According to optB88-vdW//rev-vdW-DF2, the reaction SiClI* → SiCl* + I* on Si-terminated CoSi2(111) (remark: not checked against measurements) has a reaction energy relative to isolated adsorbed species, without coadsorbate interactions of -0.20 eV.